First-principles data

Crystal	Symmetry	Functional	Result
Ba₃CaZn₈	No. 156	DFT-r2SCAN	interband ε2 (0.5 eV) 67; interband ε2 (0.75 eV) 47; interband ε2 (1 eV) 48; interband ε2 (1.25 eV) 35; interband ε2 (1.5 eV) 24; interband ε2 (2 eV) 21
Ti₃TaCo₂	No. 123	DFT-r2SCAN	mean interband ε2 from 800 to 2500 nm 39
TiH2Cl3	P63/mmc	r2SCAN+U+rVV10 shifted to the HSE06 gap	calculated onset above band gap 1.47 eV; onset of direct absorption at 10 per μm 4.03 eV; direct absorption at 589 nm 0.00 per μm; efficiency of an ideal solar cell 0.5 μm thick by direct absorption 1.9 %
Li4MgGa	P6/mmm	DFT-r2SCAN	colour CIELAB (L*) 84; colour CIELAB (a*) 0.00; colour CIELAB (b*) 11; colour CIELAB (C*) 11
MoCrCoIr	Pmmm	DFT-r2SCAN	electrons per atom (filled shells, Ir 5d) 7.9; band centre from the Fermi level (filled shells, Ir 5d) -3.57 eV
NdCr₄Al₈	No. 139	DFT-r2SCAN	shear modulus 84.1 GPa; Young's modulus 195 GPa; Poisson ratio 0.16; density 4.38 g/cm³; hydrostatic bulk modulus 95.4 GPa; universal anisotropy index 0.08
Sr₃Mn₂ZrO₉	No. 164	r2SCAN+U	hole mass (in the ab plane) 2.1 m_e; hole mass (along c) 2.2 m_e
LiFeAlH₆	No. 173	DFT-r2SCAN	hole mass (in the ab plane) 6.8 m_e; hole mass (along c) 8.5 m_e